Calculated properties

| Compound | Space group | Case | Functional | Remark | Result | measured |
|---|---|---|---|---|---|---|
| V2CaBaO7 | C2, #5 | - | PBEsol | - | B0 64 GPa | - |
| CuSc | Pm-3m, #221 | on the lattice of ScAg | PBEsol | - | theoretical E_gap 0.00 eV | unstrained CuSc (CsCl type, Pm-3m): band gap = 0 eV (a metal, no gap) |
| TiMo5 | Cmmm | - | HSE06 | - | ΘD (elastic) 475.7 K | - |
| BaSb | Fm-3m, #225 | - | PET-MAD-S 1.6 (machine-learned potential) | - | energy difference ΔE with respect to the P-62m phase 311.1 meV atom⁻¹ | - |
| Pt2TaS4Te2 | C2/m, #12 | +1.5% biaxial strain in the (001) plane | PBEsol | - | DOS near EF (about ±0.2 eV) 0.554 states/eV per atom; E_strained − E_unstrained 3.797 meV atom⁻¹; average of the two in-plane principal stresses (tension taken as positive) 1.927 GPa | - |
| Pd3Pt2Fe3 | P-4m2, #115 | +4.5% biaxial strain in the (001) plane, other dimensions held | r2SCAN | - | DOS near EF (about ±0.2 eV) 0.701 states/eV per atom; spin polarization near the Fermi level -54.61 %; highest spin magnetic moment among all atomic sites 3.373 μ_B | - |
| PtMnSe3S | Pm, #6 | spins parallel | optB86b-vdW | - | highest spin magnetic moment among all atomic sites 2.803 μ_B | - |
| PtNbTaS6 | Cm, #8 | - | rev-vdW-DF2 | - | DOS near EF (about ±0.2 eV) 0.440 states/eV per atom | - |
| ordered AgGaS1.5Te0.25Se0.25 | P1, #1 | - | MS0 | doubtful: it includes the strain energy of another functional's geometry | enthalpy of formation -0.46 eV/atom | - |
| Hg3PbTe4 | Amm2, #38 | Amm2 order | PBEsol | - | a-axis lattice constant 4.665 angstrom; b-axis lattice constant 9.618 angstrom; unit-cell edge length c 13.36 angstrom; D_calc 7.313 g/cm3; ⟨dNN⟩ 2.866 angstrom | - |
| InMo3O9 | P6mm, #183 | - | r2SCAN | - | enthalpy of formation -2.00 eV/atom | - |
| Zn5Hg2S5Se2 | R3m, #160 | - | r2SCAN | - | mh* (harmonic average over directions) 0.417 m_e | - |
| LuAgPb | P63mc | - | LDA | doubtful: it includes the strain energy of another functional's geometry | enthalpy of formation -0.36 eV/atom | - |
| YTeCl | - | sheet | r2SCAN | - | theoretical smallest direct gap 2.662 eV | - |
| Mo5WN3 | P3m1, #156 | - | HSE06 | - | DOS near EF (about ±0.2 eV) 0.385 states/eV per atom; G_Hill 107.7 GPa; E_Hill 293.6 GPa; elastic modulus C11 529.4 GPa; elastic modulus C12 299.1 GPa; elastic modulus C13 233.5 GPa | - |
| Cr4FeAl5 | P4/mmm | - | r2SCAN | - | DOS near EF (about ±0.2 eV) 0.458 states/eV per atom; spin polarization near the Fermi level -60.81 %; highest spin magnetic moment among all atomic sites 2.824 μ_B | - |